PBE0-D3(BJ)//ωB97X-D3(BJ) gives the gas-phase reaction between RuOF4 and HF yielding the addition product Ru(OH)F5 (remark: not checked against measurements; spin-contaminated) an activation enthalpy at 298 K (from separated reactants, singlet path) of 145.0 kJ/mol.

PBEsol at r²SCAN's lattice gives C on Al's site next to Ca on Al's site in α-Al2O3 (R-3c) (charge -3, C1 symmetry, local vibrational mode: the only one found about its light atoms) (remark: its lab check passed, but had no case like this) a harmonic wavenumber of 1051 cm-1.

r²SCAN+rVV10 gives 4H-SiC(11-20), originally bare, with an adsorbed HF density of 14.9 nm⁻² (1.07 nm² surface cell) (remark: a rebuilt layer, which a real surface needn't reach) a mean Bader charge before the modification (lifted surface C bonded to 2 H of the added atoms) of -2.78 e and a mean Bader charge after the modification (lifted surface C bonded to 2 H of the added atoms) of -1.56 e.

detailed balance with unit sticking on r²SCAN+rVV10//rev-vdW-DF2 gives N2H4 adsorbed on Ir(100) (remark: the same calculation in rev-vdW-DF2 missed its lab check on binding energies) a log10 of the desorption rate constant in s⁻¹ (200 °C) of -5.4, a log10 of the desorption rate constant in s⁻¹ (300 °C) of -1.4 and a log10 of the desorption rate constant in s⁻¹ (400 °C) of 1.3.

r²SCAN on HSE06 geometries gives B(Ga)-Sc(Ga) in GaN (charge +1, spin 1/2, about Cs symmetry, nucleus: B with 3 N at 1.49 to 1.53 Å, part of the defect, 2.82 Å from the atom with the most spin) a quadrupole coupling eQVzz/h of ¹¹B of 3.54 MHz and a net spin on the atom (in its Voronoi cell) of -0.003 electrons.

HISS predicts that V(Si)-H(i) in quartz (SiO2) (P3221) (N↑ − N↓ equivalent to 0 μB at q = -1 and 1 μB at q = -2) (remark: a lower electronic state was found; one charge is never the lowest (negative U); one vibration describes it poorly; from an extrapolated curve; such values missed their lab check) has a Huang Rhys factor (charge -2, from the geometry of charge -1) of 170.

HSE06 ΔSCF predicts that an added Si atom (bonded to 3 N at 1.78 to 1.80 Å; 0.8 Å into the Al0.25Ga0.75N from the interface at the metal face (0001) of Al0.25Ga0.75N) at a Ga dangling bond (backed by three N) with Si in place of the Ga (charge +1; spin moment 1 μB; 0.8 Å into the Al0.25Ga0.75N from the interface at the metal face (0001) of Al0.25Ga0.75N) in a stack of SiO2/Al0.25Ga0.75N (polar faces) (remark: atoms' shifts narrowly missed their lab check; one small model of the interface; the mean of any spin-split line; the frozen core made Si's shifts 12% too large in test molecules; includes this model's interface dipole) has a core-level Si 2p binding-energy shift (relative to the mean line inside the amorphous SiO2 without the defect) of -0.58 eV.

HSE06 on r²SCAN geometries predicts that an O atom (bonded to 1 Ga and 3 Zn; 3.28 Å from the defect) at interstitial H (charge -1; as H on metal; nearest metals Zn at 1.7 Å, In at 2.0 Å, Zn at 2.8 Å, In at 3.3 Å and Zn at 3.4 Å) in amorphous In-Ga-Zn oxide (In:Ga:Zn = 1:1:4) (remark: such values missed their lab check; a learned potential made the glass; usually not the lowest form at this charge) has a quadrupole coupling C_Q of ¹⁷O of -2.82 MHz.

HSE06 (partly with r²SCAN force constants) + T-matrix and Boltzmann transport gives Co(Zn) in ZnO (charge state +1, 4 unpaired electrons, free-carrier scattering neglected, defect concentration 1 × 10²⁰ cm⁻³, directionally averaged) (remark: the same calculation in r2SCAN missed its lab check on dopants that give free carriers; the defect's scattering is probably a little low; leaves out scattering by the defect's spin or reorientation; the change in the bonds probably reaches beyond the atoms calculated) a lattice thermal conductivity at 200 K of 81.2 W/(m K), a lattice thermal conductivity at 400 K of 34.5 W/(m K) and a lattice thermal conductivity at 600 K of 21.0 W/(m K).

LAK on r²SCAN geometries predicts that an O atom (bonded to 1 In and 2 Ga; 2.95 Å from the defect) at an O vacancy holding two H (charge +2; as one H on metal and a hydroxyl; the missing O was bonded to 1 In and 2 Ga; nearest metals Ga at 1.8 Å, Ga at 2.0 Å, In at 2.6 Å, In at 3.3 Å and In at 3.3 Å) in non-crystalline In-Ga oxide of metal composition In:Ga = 2:1 (remark: such values missed their lab check; a learned potential made the glass; includes a lasting rearrangement of the glass) has a quadrupole coupling C_Q of ¹⁷O of 4.61 MHz.

ωB97M-V/SMD//B3LYP-D4 predicts that the first intermediate in the cleavage of the Ge–O bond of the GeO2 cluster model Ge(OH)3-OGe(OH)3 by H3PO4 in aqueous solution (6 further explicit waters, etchant at 1 mol/L, associative path; at this point: adduct) has a Ge-O Wiberg bond order (bond to the leaving group) of 0.68, an intrinsic atomic orbital charge on the central Ge of 1.73 e and an intrinsic atomic orbital charge on the leaving O of -0.91 e.

optB86b-vdW on r²SCAN geometries gives vacancy-assisted Ti migration in ScAl (Pm-3m) (occupying the Al lattice site, associated with a missing Al atom) (remark: the same calculation in r2SCAN missed its lab check; the whole cell distorts, so it may depend on the cell's size; an upper bound) an activation energy of diffusion at a fixed vacancy concentration of 2.73 eV.

DFT (r2SCAN) predicts that Fe migration by the interstitial mechanism in TiB2 (P6/mmm) (remark: not checked against measurements; may not be converged with the cell's size) has a solution energy at the highest saddle (against bulk Fe) of 8.33 eV.

RPBE on r²SCAN geometries predicts that Sn migration by the vacancy mechanism in Mo3Al (Pm-3n) (on Mo's site, paired with a vacancy of Mo) (remark: the same calculation in r2SCAN missed its lab check; an upper bound) has an activation energy of diffusion at a fixed vacancy concentration of 2.28 eV.

HSE06 on r²SCAN geometries predicts that a Ga atom (bonded to 4 O; 3.92 Å from the defect) at interstitial H (charge +1; as a hydroxyl; nearest metals Ga at 2.3 Å, Ga at 2.4 Å, Ga at 2.6 Å, Ga at 3.3 Å and Ga at 3.3 Å) in amorphous Ga-Zn oxide (Ga:Zn = 2:1) (remark: such values missed their lab check; a learned potential made the glass) has a quadrupole coupling C_Q of ⁷¹Ga of 19.5 MHz.

r²SCAN+rVV10 predicts that a bilayer of WSiGeN4 (N-Ge-N-W-N-Si-N from the bottom) on WSiGeN4 (N-Si-N-W-N-Ge-N from the bottom) with its upper layer shifted 5/6 of the cell's long diagonal from AbBcBbA AcCbCcA stacking (sites lettered from the bottom, anions in capitals, AbBcBbA BaAcAaB is at 1/3) (remark: not checked against measurements) has an energy relative to AbBcBbA BaAcAaB stacking of 66.40 meV per unit cell and an interlayer spacing between the facing atomic planes of 3.167 Å.

HSE06//r²SCAN+rVV10 predicts that partially Br-exchanged AlN(10-10) (4.3 NH2 per nm² replaced by Br), originally with one NH2 on each top Al and one H on each top N (0.93 nm² surface cell) has a shift of the vacuum level from the unmodified surface (against the potential deep in the slab) of 0.81 eV.

HSE06-D3(BJ)//r²SCAN+rVV10 predicts that the etch step (*Ge)SiCl3 + *Ge-Cl → *Ge + *Ge + SiCl4(g) (SiCl4 leaving, with a neighbour's Cl; once the site has reacted with 2 Cl2) on Cl-terminated Si0.5Ge0.5(100)-(2×1) with one Cl per dimer atom (at the Si that starts bonded to Cl at 2.07, Cl at 2.07, Cl at 2.08, Cl at 2.68 and Ge at 2.55 Å, whose 2.55 Å bond breaks, 1.22 nm² cell) (remark: includes the strain of a crowded layer; its k-points omit Γ, so the gap may be too wide; may include the relief of strain in an etched pit; one random arrangement of the alloy) has a calculated gap of the thin slab with its surface states (after the step, with any gaseous product gone) of 1.10 eV, a highest occupied level of the slab (after the step, with any gaseous product gone, relative to vacuum) of -6.75 eV and a lowest unoccupied level of the slab (after the step, with any gaseous product gone, relative to vacuum) of -5.64 eV.

r²SCAN on HSE06 geometries predicts that Si(B)-V(N) in BN (F-43m) (charge 0, spin 1, about C3v symmetry, nucleus: N with 3 B at 1.55 to 1.57 Å and 1 Si at 1.85 Å, 1.85 Å from the atom with the most spin, mean of 3 alike) (remark: in a test radical the isotropic part was over 25% off the all-electron value) has an isotropic ¹⁴N hyperfine coupling a of 7.01 MHz and an axial ¹⁴N hyperfine coupling b (A∥ = a + 2b) of 1.04 MHz.

hybrid DFT (HSE06) gives Au(Si)-Ga(Si) in Si (N↑ − N↓ equivalent to 1 μB at q = +1 and 2 μB at q = 0) (remark: the spin is unsure; such barriers missed their lab check, and real ones can be far lower) a Marcus capture barrier (electron capture at charge +1) of 2.23 eV and a Marcus capture barrier (hole capture at charge 0) of 0.04 eV.

DFT (r2SCAN) predicts that an O atom (bonded to 1 In and 3 Zn; 3.36 Å from the defect) at an O vacancy holding two H (charge 0; as two H on metals; the missing O was bonded to 2 In and 2 Zn; nearest metals Zn at 2.1 Å, Zn at 2.1 Å, In at 2.2 Å, In at 2.8 Å and Zn at 3.2 Å) in non-crystalline In-Zn oxide of metal composition In:Zn = 1:5 (remark: such values missed their lab check; a learned potential made the glass) has a quadrupole coupling C_Q of ¹⁷O of 2.28 MHz and a field-gradient asymmetry η of 0.66.

PBEsol on HSE06 geometries predicts that N(P)-P(In) in InP (charge +1, spin 1/2, about C3v symmetry, nucleus: In with 4 P at 2.54 to 2.61 Å, 7.05 Å from the atom with the most spin, mean of 3 alike) (remark: this charge is never the stable one) has a net spin on the atom (in its Voronoi cell) of 0.006 electrons.

CCSD(T)//ωB97X-D3(BJ) predicts that the gas-phase dissociative electron attachment e⁻ + AlMe2(NC4H8) → AlMe2 + NC4H8⁻ (ligand: pyrrolidino) (remark: not checked against measurements) has a thermochemical threshold energy at 0 K of 3.51 eV.

HSE06 ΔSCF on r²SCAN geometries gives a metal with a share of the trapped electrons at an O vacancy (charge 0) in amorphous InGaZnO4 of low density (5.53 g/cm³) (remark: not checked against measurements; a learned potential made the glass; some sites may ionize in a larger cell; some sites include a lasting rearrangement of the glass) a core-level Ga 2p binding-energy shift (relative to its element's mean in the defect-free film, mean over 23 sites where that is Ga) of -0.54 eV, a core-level Ga 2p binding-energy shift (relative to its element's mean in the defect-free film, lowest of 23 sites where that is Ga) of -1.35 eV, a core-level Ga 2p binding-energy shift (relative to its element's mean in the defect-free film, highest of 23 sites where that is Ga) of 0.25 eV, a scatter (1σ) of the core-level Ga 2p binding-energy shift (over 23 sites where that is Ga) of 0.35 eV, a core-level In 3d binding-energy shift (relative to its element's mean in the defect-free film, mean over 26 sites where that is In) of -0.36 eV and a core-level In 3d binding-energy shift (relative to its element's mean in the defect-free film, lowest of 26 sites where that is In) of -1.56 eV.